{"compound": "tetragonal Li2EuHfF8", "space_group": "I-4", "method": "r2SCAN meta-GGA", "magnitude of the Hf quadrupole coupling constant [MHz]": 72.2, "maximum hafnium nuclear quadrupole resonance (NQR) frequency [MHz]": 15.5}
{"compound": "hexagonal TiVAl", "space_group": "P6_3/mmc", "method": "r2SCAN meta-GGA", "magnitude of the V quadrupole coupling constant [MHz]": 6.09, "maximum vanadium nuclear quadrupole resonance (NQR) frequency [MHz]": 1.31, "EFG V_zz (Al) [×10²¹ V/m²]": 1.47, "electric field gradient asymmetry η at the aluminum nucleus": 0.00, "magnitude of the Al quadrupole coupling constant [MHz]": 5.20, "maximum aluminum nuclear quadrupole resonance (NQR) frequency [MHz]": 1.56}
{"compound": "cubic Sc3Ni6Ga2", "space_group": "Im-3m", "method": "r2SCAN meta-GGA", "magnitude of the Ni quadrupole coupling constant [MHz]": 11.2, "maximum nickel nuclear quadrupole resonance (NQR) frequency [MHz]": 5.62, "EFG V_zz (Ga) [×10²¹ V/m²]": 5.17, "electric field gradient asymmetry η at the gallium nucleus": 0.00, "magnitude of the Ga quadrupole coupling constant [MHz]": 21.4, "maximum gallium nuclear quadrupole resonance (NQR) frequency [MHz]": 10.7}
{"compound": "CaGa2Se2S2", "space_group": "Cccm", "method": "r2SCAN meta-GGA", "magnitude of the S quadrupole coupling constant [MHz]": 14.5, "maximum sulfur nuclear quadrupole resonance (NQR) frequency [MHz]": 7.60}
{"compound": "trigonal SrZn2P2", "space_group": "P-3m1", "method": "r2SCAN meta-GGA", "magnitude of the Zn quadrupole coupling constant [MHz]": 3.76, "maximum zinc nuclear quadrupole resonance (NQR) frequency [MHz]": 1.13, "EFG V_zz (P) [×10²¹ V/m²]": -1.17, "electric field gradient asymmetry η at the phosphorus nucleus": 0.00}
{"compound": "triclinic C36H30As2N2O4Pd", "space_group": "P-1", "method": "r2SCAN+rVV10", "magnitude of the As quadrupole coupling constant [MHz]": 103, "maximum arsenic nuclear quadrupole resonance (NQR) frequency [MHz]": 51.7}
{"compound": "tetragonal TiNi14Cu", "space_group": "P4/mmm", "method": "r2SCAN meta-GGA", "magnitude of the Cu quadrupole coupling constant [MHz]": 0.877, "maximum copper nuclear quadrupole resonance (NQR) frequency [MHz]": 0.439}
{"compound": "TiTaSe4", "space_group": "C2/m", "method": "r2SCAN+rVV10", "magnitude of the Ta quadrupole coupling constant [MHz]": 1178, "maximum tantalum nuclear quadrupole resonance (NQR) frequency [MHz]": 251}
{"compound": "monoclinic KCmGeS4", "space_group": "P2_1", "method": "r2SCAN+rVV10", "magnitude of the Ge quadrupole coupling constant [MHz]": 13.9, "maximum germanium nuclear quadrupole resonance (NQR) frequency [MHz]": 2.24}
{"compound": "orthorhombic K2NiVSe4", "space_group": "Fddd", "method": "r2SCAN+rVV10", "magnitude of the Ni quadrupole coupling constant [MHz]": 50.3, "maximum nickel nuclear quadrupole resonance (NQR) frequency [MHz]": 25.3, "EFG V_zz (V) [×10²¹ V/m²]": -3.02, "electric field gradient asymmetry η at the vanadium nucleus": 0.21, "magnitude of the V quadrupole coupling constant [MHz]": 3.80, "maximum vanadium nuclear quadrupole resonance (NQR) frequency [MHz]": 0.811}
{"compound": "monoclinic VFe3Co", "space_group": "P2_1/m", "method": "r2SCAN meta-GGA", "magnitude of the Co quadrupole coupling constant [MHz]": 13.1, "maximum cobalt nuclear quadrupole resonance (NQR) frequency [MHz]": 2.76}
{"compound": "KSrLaBr6", "space_group": "P-31c", "method": "r2SCAN+rVV10", "magnitude of the Sr quadrupole coupling constant [MHz]": 9.39, "maximum strontium nuclear quadrupole resonance (NQR) frequency [MHz]": 1.56, "EFG V_zz (La) [×10²¹ V/m²]": 1.88, "electric field gradient asymmetry η at the lanthanum nucleus": 0.00, "magnitude of the La quadrupole coupling constant [MHz]": 9.37, "maximum lanthanum nuclear quadrupole resonance (NQR) frequency [MHz]": 2.01}
{"compound": "orthorhombic Ba2GeSbSe5", "space_group": "Cmc2_1", "method": "r2SCAN+rVV10", "magnitude of the Sb quadrupole coupling constant [MHz]": 210, "maximum antimony nuclear quadrupole resonance (NQR) frequency [MHz]": 61.9}
{"compound": "monoclinic RuOF", "space_group": "P2_1/c", "method": "r2SCAN meta-GGA", "magnitude of the O quadrupole coupling constant [MHz]": 4.19, "maximum oxygen nuclear quadrupole resonance (NQR) frequency [MHz]": 1.23, "EFG V_zz (F) [×10²¹ V/m²]": 11.2, "electric field gradient asymmetry η at the fluorine nucleus": 0.98}
{"compound": "monoclinic InCr(BF4)2", "space_group": "C2/m", "method": "r2SCAN+U", "magnitude of the Cr quadrupole coupling constant [MHz]": 49.5, "maximum chromium nuclear quadrupole resonance (NQR) frequency [MHz]": 24.8, "EFG V_zz (B) [×10²¹ V/m²]": -0.27, "electric field gradient asymmetry η at the boron nucleus": 0.73, "magnitude of the B quadrupole coupling constant [MHz]": 0.269, "maximum boron nuclear quadrupole resonance (NQR) frequency [MHz]": 0.146}
{"compound": "tetragonal Ca5Ni2Sb", "space_group": "I4/mcm", "method": "r2SCAN meta-GGA", "magnitude of the Sb quadrupole coupling constant [MHz]": 61.2, "maximum antimony nuclear quadrupole resonance (NQR) frequency [MHz]": 18.4}